Calculations on bismuth scandium titanium oxide (Bi$_{3}$ScTi$_{3}$O$_{12}$) (Pc) with r2SCAN yield a 44 component of the elastic stiffness tensor in Voigt notation of 64.0 GPa, a 55 component of the elastic stiffness tensor in Voigt notation of 44.6 GPa, a 66 component of the elastic stiffness tensor in Voigt notation of 72.6 GPa, a 15 component of the elastic stiffness tensor in Voigt notation of -6.3 GPa, a 25 component of the elastic stiffness tensor in Voigt notation of 5.9 GPa and a 35 component of the elastic stiffness tensor in Voigt notation of -6.4 GPa.
With r2SCAN, we obtain for bismuth magnesium zinc oxide (Bi$_{3}$MgZn$_{2}$O$_{8}$) (P$\bar{1}$) a size of the Zn NMR quadrupolar coupling C$_{Q}$ of 21.9 MHz and a highest pure quadrupole resonance frequency of zinc of 6.09 MHz.
With r2SCAN, we obtain for Zr3Pt3In2Al (Amm2) a Zr 4d projected DOS at the Fermi level (states/eV per Zr atom) of 0.40, a Pt 5d projected DOS at the Fermi level (states/eV per Pt atom) of 0.10, an In 5s projected DOS at the Fermi level (states/eV per In atom) of 0.012, an In 5p projected DOS at the Fermi level (states/eV per In atom) of 0.12 and an Al 3p projected DOS at the Fermi level (states/eV per Al atom) of 0.089.
With r2SCAN+U, we obtain for strontium manganese iridium oxide (Sr$_{3}$Mn$_{2}$IrO$_{9}$) (P$\bar{3}$m1) a calculated electronic band gap of 0.00 eV.
Calculations on CsKAgBr3 (P21/m) with r2SCAN+rVV10 yield a mean net atomic charge of Cs from Bader analysis of 0.84 e, a mean net atomic charge of K from Bader analysis of 0.83 e, a mean net atomic charge of Ag from Bader analysis of 0.43 e and a mean net atomic charge of Br from Bader analysis of -0.70 e.
With r2SCAN, we obtain for Ni$_{3}$SiP (Pmc2$_{1}$) an absorptive part of the interband relative permittivity at 0.5 eV of 61, an absorptive part of the interband relative permittivity at 0.75 eV of 35, an absorptive part of the interband relative permittivity at 1 eV of 38, an absorptive part of the interband relative permittivity at 1.25 eV of 26, an absorptive part of the interband relative permittivity at 1.5 eV of 21 and an absorptive part of the interband relative permittivity at 2 eV of 23.
With r2SCAN, we obtain for hafnium tantalum gallium carbide (Hf$_{4}$Ta$_{2}$Ga$_{3}$C$_{3}$) (C2/c) a calculated electronic band gap of 0.00 eV.
With r2SCAN+rVV10, we obtain for Ag$_{2}$GeTe$_{4}$ (I$\bar{4}$2m) an E$_{f}$ of 0.04 eV per atom.